Calculated properties

Crystal & Symmetry & Case & Method & Result \\
\hline
ilmenite-type zinc metatitanate & No. 148 & - & Meep, on r²SCAN with the gap of HSE06 & wire-grid extinction ratio at 193 nm 40.1 dB; wire-grid transmittance at 193 nm 28 % \\
O3SnZr & No. 148 & gap: HSE06, wavelength: 193, period: 100, width: 30, height: 150 & Meep, on r²SCAN with the gap of HSE06 & wire-grid extinction ratio at 193 nm 46.3 dB; wire-grid transmittance at 193 nm 28 % \\
InSb3Te6 & No. 11 & - & Meep, on r²SCAN+rVV10 with the gap of HSE06 & wire-grid extinction ratio at 193 nm 13.0 dB; wire-grid transmittance at 193 nm 25 % \\
BaPtSrZn & No. 160 & - & Meep, on r²SCAN & wire-grid extinction ratio at 193 nm 4.3 dB; wire-grid transmittance at 193 nm 19 % \\
Cd3Se4 & No. 113 & gap: HSE06, wavelength: 193, period: 100, width: 30, height: 150 & Meep, on r²SCAN+D4 with the gap of HSE06 & wire-grid extinction ratio at 193 nm 27.5 dB; wire-grid transmittance at 193 nm 28 % \\
BiScCl6 & R3 & - & Meep, on r²SCAN with the gap of HSE06 & wire-grid extinction ratio at 193 nm 49.5 dB; wire-grid transmittance at 193 nm 28 % \\
CdZn2TeIBr3 & P3m1 & - & Meep, on r²SCAN & wire-grid extinction ratio at 193 nm 32.9 dB; wire-grid transmittance at 193 nm 28 % \\
Ba2GaNO2 & No. 15 & - & Meep, on r²SCAN with the gap of HSE06 & wire-grid extinction ratio at 193 nm 30.6 dB; wire-grid transmittance at 193 nm 28 % \\
AlIn7Sb8 & No. 216 & - & Meep, on r²SCAN+rVV10 with the gap of HSE06 & wire-grid extinction ratio at 193 nm 10.9 dB; wire-grid transmittance at 193 nm 29 % \\
Ge4O3Se5 & No. 3 & - & Meep, on r²SCAN with the gap of HSE06 & wire-grid extinction ratio at 193 nm 38.7 dB; wire-grid transmittance at 193 nm 26 % \\
LuO6TaTi & No. 30 & - & Meep, on r²SCAN with the gap of HSE06 & wire-grid extinction ratio at 193 nm 39.1 dB; wire-grid transmittance at 193 nm 19 % \\
AcLa7O8Se2Te2 & No. 38 & - & Meep, on r²SCAN+rVV10 with the gap of HSE06 & wire-grid extinction ratio at 193 nm 39.0 dB; wire-grid transmittance at 193 nm 25 % \\
AgNa2PS4 & No. 121 & - & Meep, on r²SCAN with the gap of HSE06 & wire-grid extinction ratio at 193 nm 35.2 dB; wire-grid transmittance at 193 nm 22 % \\
Mg2N3Ta & No. 15 & gap: HSE06, wavelength: 193, period: 100, width: 30, height: 150 & Meep, on r²SCAN with the gap of HSE06 & wire-grid extinction ratio at 193 nm 25.3 dB; wire-grid transmittance at 193 nm 28 % \\
CdZn3Sb8O16 & P222 & gap: HSE06, wavelength: 193, period: 100, width: 30, height: 150 & Meep, on r²SCAN with the gap of HSE06 & wire-grid extinction ratio at 193 nm 31.7 dB; wire-grid transmittance at 193 nm 29 % \\
beta-copper(II) niobate & - & - & Meep, on r²SCAN+U with the gap of HSE06 & wire-grid extinction ratio at 193 nm 36.1 dB; wire-grid transmittance at 193 nm 21 % \\
I4Te3V2 & No. 164 & - & Meep, on r²SCAN+D4 with the gap of HSE06 & wire-grid extinction ratio at 193 nm 18.3 dB; wire-grid transmittance at 193 nm 30 % \\
orthorhombic cadmium tin nitride & - & - & Meep, on r²SCAN+rVV10 with the gap of HSE06 & wire-grid extinction ratio at 193 nm 38.5 dB; wire-grid transmittance at 193 nm 29 % \\
AlCu2GaS4 & No. 82 & - & Meep, on r²SCAN with the gap of HSE06 & wire-grid extinction ratio at 193 nm 35.6 dB; wire-grid transmittance at 193 nm 22 % \\
BiCs4Dy2PrS8 & No. 12 & - & Meep, on r²SCAN with the gap of HSE06 & wire-grid extinction ratio at 193 nm 45.7 dB; wire-grid transmittance at 193 nm 28 % \\
OSeSrZn & No. 186 & - & Meep, on r²SCAN with the gap of HSE06 & wire-grid extinction ratio at 193 nm 36.3 dB; wire-grid transmittance at 193 nm 24 % \\
MnTe & F-43m & - & Meep, on r²SCAN+rVV10 with the gap of HSE06 & wire-grid extinction ratio at 193 nm 36.1 dB; wire-grid transmittance at 193 nm 25 % \\
Ba2OS & R-3m & - & Meep, on r²SCAN+rVV10 with the gap of HSE06 & wire-grid extinction ratio at 193 nm 25.9 dB; wire-grid transmittance at 193 nm 29 % \\
Ca2TeBr2 & R3m & - & Meep, on r²SCAN with the gap of HSE06 & wire-grid extinction ratio at 193 nm 34.2 dB; wire-grid transmittance at 193 nm 26 % \\
AlBr2GaSe2 & No. 6 & gap: G0W0, wavelength: 193, period: 100, width: 30, height: 150 & Meep, on r²SCAN with the gap of G0W0@r²SCAN & wire-grid extinction ratio at 193 nm 22.9 dB; wire-grid transmittance at 193 nm 26 % \\
Ac2O7Ti2 & No. 36 & - & Meep, on r²SCAN with the gap of HSE06 & wire-grid extinction ratio at 193 nm 47.7 dB; wire-grid transmittance at 193 nm 27 % \\
As2Ge2S7 & No. 7 & - & Meep, on r²SCAN with the gap of HSE06 & wire-grid extinction ratio at 193 nm 43.7 dB; wire-grid transmittance at 193 nm 27 % \\
K2BaYSe3Br & P21/m & - & Meep, on r²SCAN with the gap of HSE06 & wire-grid extinction ratio at 193 nm 45.1 dB; wire-grid transmittance at 193 nm 28 % \\
Li2Ba6AgRe3N12 & P21/m & - & Meep, on r²SCAN with the gap of HSE06 & wire-grid extinction ratio at 193 nm 50.8 dB \\
GaNaSe2 & No. 122 & gap: HSE06, wavelength: 193, period: 100, width: 30, height: 150 & Meep, on r²SCAN with the gap of HSE06 & wire-grid extinction ratio at 193 nm 33.4 dB; wire-grid transmittance at 193 nm 26 % \\
MgPdCl4 & P-1 & - & Meep, on r²SCAN with the gap of HSE06 & wire-grid extinction ratio at 193 nm 17.9 dB; wire-grid transmittance at 193 nm 37 % \\
Al3C4Ca2 & No. 12 & - & Meep, on r²SCAN with the gap of HSE06 & wire-grid extinction ratio at 193 nm 35.3 dB; wire-grid transmittance at 193 nm 24 % \\